{"formula": "ErTi3N4", "sg": "P63/mmc", "xc": "MACE-MPA-0 (machine-learned potential)", "ΔHf [eV/atom]": -1.73}
{"formula": "AgSbSe2", "sg": "#166", "xc": "LDA (VWN)", "calculated bandgap energy [eV]": 0.00, "experimental value": "AgSbSe2 (Fm-3m): band gap 0.58 eV (298 K)"}
{"formula": "Sn3MgO4", "sg": "#99", "xc": "rev-vdW-DF2", "electron effective mass [mₑ]": 0.48}
{"formula": "CoMoWTi", "sg": "#44", "xc": "r2SCAN+rVV10", "density of states N(E) averaged over approximately EF ± 0.2 eV [states/eV per atom]": 0.707, "average Fermi velocity [10⁵ m/s]": 4.000, "near-EF spin polarization [%]": 23.34, "maximum site-projected spin moment [μ_B]": 1.612}
{"formula": "Fe4CoGa5", "sg": "P4/mmm", "case": "-2% biaxial strain in the (001) plane", "xc": "DFT (PBEsol)", "εzz (z normal to the (001) plane) [%]": 2.532}
{"formula": "tetragonal MnKF3", "sg": "#140", "xc": "HSE06 hybrid DFT", "remark": "not the ground state", "calculated bandgap energy [eV]": 3.90}
{"formula": "MnSn2", "sg": "P4/mmm", "xc": "DFT (PBEsol)", "remark": "not the ground state", "net magnetization [μB/atom]": 1.01}
{"formula": "Al2Rh3Fe", "sg": "#123", "xc": "vdW-DF-cx+SOC", "net magnetization [μB/atom]": 0.68}